First-principles data

oxygen vacancy with an added nitrogen atom near the interface of monoclinic HfO2(001) deposited on amorphous SiO2, at a depth of 5.9 Å in monoclinic HfO2 from interface 1 by HSE06 (remark: one site in one model) => net spin magnetic moment in charge state +3 2 μ_B, d(N–O), shortest bond of the N atom, q = +3 1.245 Å, IAO-based partial atomic charge on N at total charge +3 -0.10 e, max. Hirshfeld spin per atom (N, q = +3) 1.06 μ_B
interstitial H near the interface of Al2O3 on Ge(001), 0.5 Å into the amorphous Al2O3 from interface 2, the lower (001) face of Ge against Al2O3, bonded to 1 O at charge +1, bonded to 1 O at charge -1 by HSE06 (remark: one site in one model; the H stays a proton, with its electrons on the stack's own atoms) => net spin magnetic moment in charge state -1 0.00 μ_B, d(H–O), shortest bond of the H atom, q = -1 0.972 Å, IAO-based partial atomic charge on H at total charge -1 0.39 e
N_O + H near the interface of amorphous Al2O3 on amorphous InGa3Zn2O8, in the amorphous InGa3Zn2O8, 6.3 Å away from interface 1 by HSE06 (remark: one site in one model) => net spin magnetic moment in charge state 0 0.00 μ_B
defect complex of an oxygen vacancy and an added fluorine atom near the a-ZrO2/a-Al2O3 heterointerface, in the amorphous Al2O3, 0.1 Å away from interface 1 by HSE06 (remark: one site in one model) => net spin magnetic moment in charge state 0 1 μ_B, d(F–Al), shortest bond of the F atom, q = 0 1.797 Å, IAO-based partial atomic charge on F at total charge 0 -0.53 e, max. Hirshfeld spin per atom (Zr, q = 0) 0.39 μ_B
defect complex of an oxygen vacancy and an added hydrogen atom near the a-Al2O3/a-SiO2 heterointerface, in the amorphous Al2O3, 2.6 Å away from interface 1 by HSE06 (remark: one site in one model; the passivant doesn't stay bonded at the defect) => net spin magnetic moment in charge state +2 1 μ_B, d(H–O), shortest bond of the H atom, q = +2 0.990 Å, IAO-based partial atomic charge on H at total charge +2 0.33 e, max. Hirshfeld spin per atom (Al, q = +2) 0.47 μ_B
interstitial C near the interface of nitrided SiO2 on 4H-SiC(11-20), within the a-SiO2 film, 5.3 Å away from interface no. 2, (1 O, 1 Si)-coordinated at net charge +2, (1 O, 2 Si)-coordinated at net charge -1 by HSE06 (remark: one site in one model) => net spin magnetic moment in charge state -1 1 μ_B, d(C–O), shortest bond of the C atom, q = -1 1.335 Å, IAO-based partial atomic charge on C at total charge -1 -0.51 e, max. Hirshfeld spin per atom (C, q = -1) 0.46 μ_B
interstitial Ge near the interface of HfO2/SiO2 on Si0.75Ge0.25(001) strained to Si, 0.3 Å into the Si0.75Ge0.25 from interface 4, the lower (001) face of Si0.75Ge0.25 against SiO2, bonded to 3 Ge + 2 Si at charge +2, bonded to 1 Ge + 1 H + 1 Si at charge -1 by HSE06 (remark: one site in one model) => net spin magnetic moment in charge state +1 1 μ_B, d(Ge–Si), shortest bond of the Ge atom, q = +1 2.639 Å, IAO-based partial atomic charge on Ge at total charge +1 0.16 e, max. Hirshfeld spin per atom (Ge, q = +1) 0.46 μ_B
an O vacancy near the interface of amorphous HfO2 on monolayer WSe2, 5.2 Å into the amorphous HfO2 from interface 1, at a site bonded to 4 Hf by HSE06+D3(BJ) (remark: one site in one model) => net spin magnetic moment in charge state +2 0.00 μ_B, shortest Hf-Hf distance across the vacancy in charge state +2 3.40 Å
one Cl atom on a free-standing trigonal prismatic (1H) WS2 monolayer with one top-plane S atom removed, arriving from the lower side, at its landing site by rev-vdW-DF2 on r²SCAN+rVV10 geometries => total spin magnetic moment 1 μ_B
oxygen interstitial close to the SiO2/Si3N4 interface, depth of 0.5 Å in amorphous SiO2 from interface 2, 2 Si neighbor(s) in charge state +2, 2 Si neighbor(s) in charge state -2 by HSE06 (remark: one site in one model; its depth differs with its charge) => net spin magnetic moment in charge state -2 0.00 μ_B, d(O–Si), shortest bond of the O atom, q = -2 1.597 Å, IAO-based partial atomic charge on O at total charge -2 -0.93 e
a Si vacancy near the interface of Al2O3 on Si(001), 1.8 Å into the Si from interface 2, the lower (001) face of Si against Al2O3, at a site bonded to 4 Si by HSE06 (remark: one site in one model; the carrier is trapped on other atoms nearby) => net spin magnetic moment in charge state -1 1 μ_B, shortest Si-Si distance across the vacancy in charge state -1 2.27 Å, max. Hirshfeld spin per atom (Si, q = -1) 0.57 μ_B
H_i close to the Ge(001)–GeO2 boundary, distance to interface 2 = 0.3 Å, in a-GeO2, CN(O) = 1 at q = +1, CN(Ge) = 1 at q = -1 by HSE06 (remark: one site in one model; its rebonding leaves an atom further out short of a bond) => net spin magnetic moment in charge state -1 0.00 μ_B, d(H–Ge), shortest bond of the H atom, q = -1 1.528 Å, IAO-based partial atomic charge on H at total charge -1 -0.04 e
Zn on Si's site near the interface of pseudomorphic Si0.75Ge0.25 on Si(001), 2.0 Å deep on the Si side of interface 1, 4 Si bonds at the site by HSE06 (remark: one site in one model; a charge may be bound only by the small cell) => net spin magnetic moment in charge state +1 1 μ_B, d(Zn–Si), shortest bond of the Zn atom, q = +1 2.343 Å, IAO-based partial atomic charge on Zn at total charge +1 1.19 e, max. Hirshfeld spin per atom (Si, q = +1) 0.23 μ_B
extra W atom in amorphous SiOₓ with x = 1.5, charge state q = +3, lowest-energy site per supercell, averaged over supercells by r2SCAN (remark: the glass is a bond-switching model; charge or spin leaves the guest in some cells) => total magnetic moment 1 μ_B
P replacing one Si atom near the interface of the HfO2/Si(001) stack after H addition, depth 0.4 Å in the Si, upper (001) face against HfO2, interface 1 by HSE06 (remark: one site in one model) => net spin magnetic moment in charge state 0 0.00 μ_B
Ga-vacancy defect near the interface of a pseudomorphically strained Al0.25Ga0.75N epilayer on GaN(0001), 1.0 Å into the Al0.25Ga0.75N from interface 2, the N-face (000-1) of GaN against Al0.25Ga0.75N, site bonded to 4 N by HSE06 (remark: one site in one model) => net spin magnetic moment in charge state 0 3 μ_B, shortest N-N distance across the vacancy in charge state 0 3.47 Å, max. Hirshfeld spin per atom (N, q = 0) 0.61 μ_B
O interstitial near the amorphous HfO2/amorphous Al2O3 interface, at a depth of 3.1 Å in amorphous HfO2 from interface 1, bonded to 2 Hf + 1 O for q = +2 and to 3 Hf for q = -2 by HSE06 (remark: one site in one model) => net spin magnetic moment in charge state +2 0.00 μ_B, shortest bond length of the O atom, to O, charge state +2 1.419 Å, IAO-based partial atomic charge on O at total charge +2 -0.45 e
Cl added to a regular Si-Si bond near the nitridated SiO2/Si(001) interface, distance from interface 1 into the Si: 1.2 Å by HSE06 (remark: one site in one model) => net spin magnetic moment in charge state +1 0.00 μ_B, d(Cl–Si), shortest bond of the Cl atom, q = +1 2.126 Å, IAO-based partial atomic charge on Cl at total charge +1 -0.23 e
Ga adatom on free-standing monolayer 2H-WSe2 by HSE06 (remark: such sites, shapes and spins missed their lab check) => net spin polarization N_↑ − N_↓ in the +1 charge state 0.0 μ_B, nearest-neighbor distance of the Ga atom (to Se) in the +1 charge state 2.83 Å, vertical distance of Ga above the outermost atomic plane, charge +1 2.06 Å, Bader partial charge on the Ga atom, cell charge +1 0.68 e, net spin polarization N_↑ − N_↓ in the 0 charge state 1 μ_B, nearest-neighbor distance of the Ga atom (to Se) in the 0 charge state 2.80 Å
Pb_Te defect in a free-standing 2H-MoTe2 monolayer by HSE06 (remark: such sites, shapes and spins missed their lab check) => net spin polarization N_↑ − N_↓ in the -1 charge state 1 μ_B, nearest-neighbor distance of the Pb atom (to Mo) in the -1 charge state 3.00 Å, Bader partial charge on the Pb atom, cell charge -1 0.22 e, net spin polarization N_↑ − N_↓ in the -2 charge state 0.0 μ_B, nearest-neighbor distance of the Pb atom (to Mo) in the -2 charge state 2.95 Å, Bader partial charge on the Pb atom, cell charge -2 0.10 e
near-interface oxygen interstitial in a-Al2O3/bixbyite-In2O3(001), 0.0 Å into the amorphous Al2O3 from interface 2, bonded to 1 Al + 1 In + 1 O at charge +2, bonded to 4 In at charge -2 by HSE06 (remark: one site in one model; the defect moves or rebonds away from this site; its depth differs with its charge) => net spin magnetic moment in charge state -1 1 μ_B, d(O–In), shortest bond of the O atom, q = -1 2.154 Å, IAO-based partial atomic charge on O at total charge -1 -0.82 e, max. Hirshfeld spin per atom (O, q = -1) 0.57 μ_B
P on Si's site with added H near the interface of Si3N4 on Si(001), 9.3 Å into the Si from interface 1 by HSE06 (remark: one site in one model) => net spin magnetic moment in charge state +1 1 μ_B, max. Hirshfeld spin per atom (P, q = +1) 0.28 μ_B
Si on Ga's site with added H near the interface of Si3N4 on the polar faces of GaN, 3.3 Å deep in GaN, interface 1, Ga-face (0001) GaN/Si3N4 by HSE06 (remark: one site in one model; the passivant doesn't stay bonded at the defect; its depth differs with its charge) => net spin magnetic moment in charge state +1 1 μ_B, max. Hirshfeld spin per atom (Ga, q = +1) 0.38 μ_B
In_P near the interface of pseudomorphic In0.5Ga0.5As on InP(001), interface 1, 8.1 Å into InP, 4×In coordination by HSE06 (remark: one site in one model) => net spin magnetic moment in charge state +2 0.00 μ_B, shortest bond length of the In atom, to In, charge state +2 2.732 Å, IAO-based partial atomic charge on In at total charge +2 0.13 e
As dangling bond backed by three Ga, with the As replaced by O, near the HfO2/GaAs(110) interface, interface 2: lower (110) face of GaAs abutting HfO2, 1.1 Å into GaAs by HSE06 (remark: one site in one model) => net spin magnetic moment in charge state -1 1 μ_B, d(O–Ga), shortest bond of the O atom, q = -1 1.908 Å, IAO-based partial atomic charge on O at total charge -1 -0.76 e, max. Hirshfeld spin per atom (Ga, q = -1) 0.44 μ_B
interstitial H near the interface of amorphous Al2O3 on ZnO(11-20), distance to interface 1 = 1.8 Å, in a-Al2O3, CN(O) = 1 at q = +1, CN(Al) = 1 at q = -1 by HSE06 (remark: one site in one model) => net spin magnetic moment in charge state 0 1 μ_B, IAO-based partial atomic charge on H at total charge 0 0.01 e, max. Hirshfeld spin per atom (H, q = 0) 0.41 μ_B
W on Hf's site near the interface of amorphous HfO2 on monolayer WS2, 5.7 Å into the amorphous HfO2 from interface 1, at a site bonded to 6 O by HSE06+D3(BJ) (remark: one site in one model) => net spin magnetic moment in charge state +1 1 μ_B, d(W–O), shortest bond of the W atom, q = +1 1.761 Å, IAO-based partial atomic charge on W at total charge +1 1.83 e, max. Hirshfeld spin per atom (W, q = +1) 0.74 μ_B
a Ga dangling bond (backed by two As and one O) with Ge in place of the Ga near the interface of Al2O3 on cation-terminated In0.5Ga0.5As(001), 0.4 Å into the In0.5Ga0.5As from interface 1, the upper cation-terminated (001) face of In0.5Ga0.5As against Al2O3 by HSE06 (remark: one site in one model) => net spin magnetic moment in charge state 0 0.00 μ_B, d(Ge–O), shortest bond of the Ge atom, q = 0 1.912 Å, IAO-based partial atomic charge on Ge at total charge 0 0.48 e
an S vacancy with added NH near the interface of amorphous Al2O3 on monolayer MoS2, 1.5 Å into the monolayer MoS2 from interface 1 by HSE06+D3(BJ) (remark: one site in one model; the passivant doesn't stay bonded at the defect) => net spin magnetic moment in charge state +2 0.00 μ_B
zinc on the hafnium site near the interface of a-HfO2 on a-InGaZnO4, a-HfO2 side, 0.5 Å from interface 2, site with 8 O nearest neighbors by HSE06 (remark: one site in one model) => net spin magnetic moment in charge state +2 0.00 μ_B, d(Zn–O), shortest bond of the Zn atom, q = +2 1.955 Å, IAO-based partial atomic charge on Zn at total charge +2 1.52 e
nitrogen on the oxygen site near the interface of a-Al2O3 on a-InGaZnO4, a-InGaZnO4 side, 1.8 Å from interface 2, local coordination 2 In + 2 Zn by HSE06 (remark: one site in one model) => net spin magnetic moment in charge state +1 0.00 μ_B, d(N–O), shortest bond of the N atom, q = +1 1.503 Å, IAO-based partial atomic charge on N at total charge +1 -0.89 e
O vacancy near the interface of SiO2 on Si0.5Ge0.5(001) at its own lattice constant, a-SiO2 side, 0.0 Å from interface 1, site with 2 Si nearest neighbors by HSE06 (remark: one site in one model) => net spin magnetic moment in charge state -2 0.00 μ_B, shortest Si-Si distance across the vacancy in charge state -2 3.76 Å